DFT results

compound & symmetry & system & functional & theoretical band gap [eV] & expt. \\
\hline
AuNaRb$_{2}$O & #123 & with the lattice vectors of K$_{2}$NaAuO & SCAN0 & 2.30 & - \\
CsBrF$_{2}$ & #58 & +1.5% (010) biaxial strain, out-of-plane dimension fixed & r2SCAN+SOC & 3.86 & - \\
HfO$_{2}$ & #137 & sheared by +3.6% between the [001] and [110] axes & M06-2X & 9.33 & unstrained HfO2 (amorphous): band gap 5.7 eV (electron energy loss spectroscopy) \\
GeSiO$_{4}$ & #65 & under biaxial strain of -2% in the (001) plane & HSE06 & 5.59 & - \\
NiTa & #129 & under biaxial strain of +1.5% in the (001) plane & LDA & 0.00 & - \\
rock-salt BaTe & Fm-3m & +1.5% biaxial strain in the (110) plane & GW (G₀W₀@PBE) & 2.51 & - \\
SnBa$_{2}$O$_{4}$ & #55 & with the lattice vectors of Ba$_{2}$PtO$_{4}$ & HSE06 & 3.82 & - \\
AgTi & #51 & under biaxial strain of -1.2% in the (010) plane & HSE03 & 0.00 & - \\